Calculated properties

ZrPdPtSiGe (C222), 1 + 1 superlattice
functional: LDA
enthalpy of formation: -0.74 eV atom⁻¹

Nb3V3Ru2 (Amm2), 1 + 1 superlattice
functional: PET-OMAD-S (machine-learned potential)
Θ_D (elastic): 387.6 K

Mg2Pt2AlGa (P-6m2), 1 + 1 superlattice
functional: BEEF-vdW
enthalpy of formation: -0.71 eV atom⁻¹

A15 Mo3Al
functional: r²SCAN
average volume per atom: 15.2 Å³ per atom

Sc4Au2TlCd (P4/mmm), 1 + 1 superlattice
functional: HSE06
average volume per atom: 21.0 Å³ per atom

Ti2CdAu (P21/m), 4 + 4 superlattice
functional: r²SCAN
DOS within ~0.4 eV of E_F: 0.681 states/eV per atom

Ti6TeS (Amm2), 1 + 1 superlattice
functional: MS-B86bl
DOS within ~0.4 eV of E_F: 0.844 states/eV per atom

Co8NiPd (Pmmn), 2 + 2 superlattice
functional: EAM (force field)
average volume per atom: 11.6 Å³ per atom

NbNi (P4/mmm)
functional: RPA@r²SCAN
enthalpy of formation: -0.11 eV atom⁻¹
experiment: NbNi (phase not stated): formation enthalpy = -45.2 kJ/mol

FeCo2Ni2 (P4/m), 1 + 1 superlattice
functional: PBEsol
theoretical density: 9.180 g/cm3
mean NN distance: 2.431 Å
unit-cell parameter a: 5.469 Å
cell length c: 3.521 Å
average bond length from Ni to its 12 closest atoms: 2.461 Å
average bond length from Co to its 12 closest atoms: 2.459 Å

MgTaAu2 (P4/mmm)
functional: PBEsol
Θ_D (elastic): 246.5 K

SrInBi2 (P4/mmm)
functional: PET-MAD-S 1.6 (machine-learned potential)
Voigt–Reuss–Hill shear modulus: 12.62 GPa
Hill Young's modulus E_H: 34.20 GPa
single-crystal elastic constant C11: 51.43 GPa
single-crystal elastic constant C12: 36.21 GPa
single-crystal elastic constant C13: 31.05 GPa
single-crystal elastic constant C33: 53.37 GPa